DFT results

According to DD-PBE0, RbCdBiI<sub>6</sub> (P312) (P = 6 GPa) has a computed direct band gap of 3.649 eV.
According to HSE06, MgB<sub>2</sub>GeN<sub>4</sub> (I-42m) (P = 4 GPa) has a computed direct band gap of 4.516 eV.